Calculated properties

r2SCAN gives Si3Ge (P-4m2) with a substitutional Al concentration of 7.5×10²⁰/cm³ (2.08% of Si lattice sites) (ordered alloy, periodic array of neutral dopants, site beside 2 Si and 2 Ge, at the undoped r2SCAN lattice, site symmetry mm2, no spin-orbit coupling) (remark: not checked against measurements; another form is close in energy, and other methods may prefer it) a Fermi energy below the valence band edge for jellium doping of the pure host to the same hole density of 0.284 eV.
r2SCAN predicts that bulk InAs (F-43m) in which Be substitutes for 6.25% of the In (N_Be = 1.1×10²¹ cm⁻³) (periodic array of neutral dopants, at the undoped r2SCAN+rVV10 lattice, no spin-orbit coupling) (remark: not checked against measurements) has a Fermi energy below the valence band edge for jellium doping of the pure host to the same hole density of 0.280 eV.
HSE06 on r2SCAN geometries predicts that Ge (Fd-3m) with Ga on 3.12% of the Ge sites (1.4×10²¹ cm⁻³) (periodic array of neutral dopants, at the undoped r2SCAN lattice, no spin-orbit coupling, conduction band edge taken at L) (remark: not checked against measurements) has an E_VBM − E_F (pristine host, rigid bands, equal hole concentration) of 0.489 eV and a density of states at the Fermi energy for a rigid-band model of the pristine host with equal hole density of 4.7e+21 per eV per cm³.
TASK on r2SCAN geometries gives the 3C polytype of SiC (F-43m) with gallium substituting for 6.25% of the silicon at a dopant density of 3.0×10²¹ cm⁻³ (periodic array of neutral dopants, at the undoped r2SCAN lattice, no spin-orbit coupling) (remark: not checked against measurements) a Fermi energy below the valence band edge for jellium doping of the pure host to the same hole density of 0.273 eV.
TASK on r2SCAN+rVV10 geometries predicts that arsenic-doped 2H-MoSe2 (P63/mmc) at a doping level of 3.2×10²⁰ atoms/cm³ (1% Se-site substitution) (bulk layered crystal, periodic array of neutral dopants, at the undoped r2SCAN+rVV10 lattice, no spin-orbit coupling) (remark: not checked against measurements) has an E_VBM − E_F (pristine host, rigid bands, equal hole concentration) of 0.190 eV and a density of states at the Fermi energy for a rigid-band model of the pristine host with equal hole density of 2.6e+21 per eV per cm³.
HSE06 on r2SCAN geometries gives Si3Ge (P-4m2) at a substitutional B doping level of 1.5×10²¹/cm³ (12.5% of Ge positions) (ordered alloy, periodic array of neutral dopants, at the undoped r2SCAN lattice, no spin-orbit coupling) (remark: not checked against measurements) a Fermi energy below the valence band edge for jellium doping of the pure host to the same hole density of 0.434 eV.
TASK on r2SCAN geometries predicts that Ge (Fd-3m) with Tl on 3.12% of the Ge sites (1.4×10²¹ cm⁻³) (periodic array of neutral dopants, at the undoped r2SCAN lattice, no spin-orbit coupling, conduction band edge taken at L) (remark: not checked against measurements) has a Fermi energy below the valence band edge for jellium doping of the pure host to the same hole density of 0.540 eV.
r2SCAN on r2SCAN+rVV10 geometries gives phosphorus-doped 2H-MoS2 (P63/mmc) at a doping level of 3.7×10²⁰ atoms/cm³ (1% S-site substitution) (bulk layered crystal, periodic array of neutral dopants, at the undoped r2SCAN+rVV10 lattice, no spin-orbit coupling) (remark: not checked against measurements) a penetration of the Fermi level into the valence band of 0.217 eV and an E_C − E_F of 1.210 eV.